First-principles data

DD-PBE0 on HSE06 geometries gives Ir on Si's site in alpha-quartz SiO2 in P3221 (charge 0, spin 3/2, about C1 symmetry, nucleus: O with 2 Si at 1.61 Å, 3.57 Å from the atom with the most spin) an isotropic hyperfine interaction with the oxygen-17 nucleus of -1.38 MHz, an anisotropic ¹⁷O hyperfine coupling constant b (A∥ = a + 2b) of -0.35 MHz, a ¹⁷O nuclear quadrupole coupling e²Qq/h of -5.76 MHz and a site spin magnetisation (Voronoi-cell integration) of 0.003 electrons.
B2GP-PLYP-D3(BJ)//ωB97X-D3(BJ) predicts that gaseous Hf(NCO)⁻ (triplet, anion of: (isocyanato)hafnium) (remark: the singlet is spin-contaminated, so the true gap is probably about twice this) has a ΔE_elec(singlet − triplet) of 0.20 eV.
ωB97M-V/SMD//B3LYP-D4 with 12 explicit outer waters predicts that the acid ionization of [Co(NH3)4(H2O)2]³⁺ in water to H⁺ and the conjugate base [Co(NH3)4(OH)(H2O)]²⁺ (remark: this method missed its lab check; the method's mean absolute error on like measurements is 1.6 log units) has a pKa (25 °C) of 5.1 and a standard Gibbs free energy of reaction at 25 °C of 29.2 kJ mol⁻¹.
r²SCAN+rVV10//rev-vdW-DF2 predicts that the reaction Ni(tmeda)Cl2* + AlH(CH3)2* → Ni(tmeda)Cl* + AlH(CH3)2Cl* on Al/Ni-terminated NiAl(110) (tmeda: tetramethylethylenediamine) (remark: the same calculation in rev-vdW-DF2 missed its lab check; only an estimate, as no saddle converged; further bonds break past the saddle) has an E_a relative to separately adsorbed reactants of 0.34 eV.
LAK on r²SCAN geometries gives an O atom (neighbours Ga at 1.82 Å (which has 3 O), Zn at 1.88 Å (4 O), Zn at 2.06 Å (4 O); 3.15 Å from the defect) at an O vacancy (charge +1; the missing O was bonded to 1 In, 2 Ga and 1 Zn; nearest metals Ga at 1.9 Å, Zn at 2.0 Å, In at 2.3 Å, Ga at 2.5 Å and Ga at 3.1 Å) in amorphous indium gallium zinc oxide with an atomic ratio of In:Ga:Zn = 1:2:1 (remark: not checked against measurements; a learned potential made the glass; this form is never the stable one in HSE06) an isotropic component of the ¹⁷O hyperfine tensor of -29.4 MHz, a smallest-magnitude principal component of the oxygen-17 hyperfine interaction of -17.7 MHz, a ¹⁷O hyperfine coupling A_yy (intermediate-magnitude principal value) of -18.0 MHz and a principal ¹⁷O HFCC (largest in magnitude) of -52.5 MHz.
LAK on r²SCAN geometries predicts that an O atom (bonded to 3 Ga; 3.09 Å from the defect) at interstitial H (charge -1; as a hydroxyl; nearest metals Ga at 2.6 Å, Ga at 2.6 Å, Ga at 2.7 Å, Ga at 2.8 Å and Ga at 2.8 Å) in a-InGaO (In:Ga = 1:5) (remark: such values missed their lab check; a learned potential made the glass; metals trap two of the electrons, and in HSE06 such forms are almost never as stable as charge +1; includes a lasting rearrangement of the glass) has a nuclear quadrupole coupling constant C_Q of ¹⁷O of -3.68 MHz.
DFT (r2SCAN) predicts that a Ga atom (bonded to 4 O; 3.80 Å from the defect) at an O vacancy holding one H (charge -1; as H on metal; the missing O was bonded to 1 In, 2 Ga and 1 Zn; nearest metals Zn at 1.5 Å, Ga at 1.8 Å, Ga at 2.1 Å, Zn at 2.6 Å and In at 3.6 Å) in amorphous indium gallium zinc oxide with an atomic ratio of In:Ga:Zn = 2:3:1 (remark: not checked against measurements; a learned potential made the glass; metals trap two of the electrons, and in HSE06 such forms are almost never as stable as charge +1; without the cell's charged background, about 0.2 eV higher per unit of positive charge; with the core hole its sign may differ) has an initial-state gallium 1s core-electron binding energy minus its mean value in the film without defects of 0.32 eV and an initial-state Ga 1s core-level shift (CLS) from the same atom's binding energy in the pristine structure of 0.24 eV.
HSE06 on r²SCAN geometries predicts that a Ga atom (bonded to 4 O; 3.89 Å from the defect) at an O vacancy holding one H (charge +1; as H on metal; the missing O was bonded to 1 In and 2 Ga; nearest metals Ga at 1.7 Å, In at 2.2 Å, Ga at 2.5 Å, Zn at 3.0 Å and Ga at 3.5 Å) in low-density a-InGaZnO4 (ρ = 5.53 g/cm³) (remark: such values missed their lab check; a learned potential made the glass) has a ⁷¹Ga C_Q of -10.7 MHz.
HISS gives H at an interstitial site in amorphous In-Ga-Zn oxide (In:Ga:Zn = 1:3:6 at. ratio) (model 2 (154 atoms/cell), Fermi level at E_C, reservoir ½H2) (remark: a learned potential made the glass; the activation energy is too high, to judge by measurements) a ΔE_f(min) + ΔE_m(long-range) for charge state +1 of 0.81 eV.
hybrid DFT (HSE06) predicts that MgCd in #51 (r²SCAN geometry, b < a < c setting) has an average Fermi velocity of 12.9 ×10⁵ m/s.
DFT (r2SCAN) predicts that O_i diffusion in pentatitanium trisilicide in #193 (at the highest-energy saddle point for 3D diffusion, O coordinated by 2 Si and 3 Ti) has a QTAIM atomic charge q(O) of -1.57 e and an O Bader volume of 10.0 Å3.
RPBE on rescaled r²SCAN geometries gives the substitutional-interstitial Ti-O pair (Ti on the Cu site) in copper in #225 (108-atom host supercell) (remark: not checked against measurements; only an order of magnitude, with no vibrational entropy) a log₁₀ K_eq for the pairing reaction X + Y ⇌ XY at 100 °C (dilute limit, concentrations normalized per host atom) of 18.5 and a log₁₀ K_eq for the pairing reaction X + Y ⇌ XY at 400 °C (dilute limit, concentrations normalized per host atom) of 10.6.